DFT results

[rev-vdW-DF2] SiH3OH(a) → SiH3(a) + OH(a) at the Si-terminated WSi2(112) surface, tetragonal polymorph (remark: not checked against measurements): reaction energy for separately adsorbed reactants and products = -0.98 eV